| compound | symmetry | functional | formation enthalpy [eV per atom] |
|---|---|---|---|
| F<sub>6</sub>FrMnRb | F-43m, No. 216 | DFT-PBEsol | -2.70 |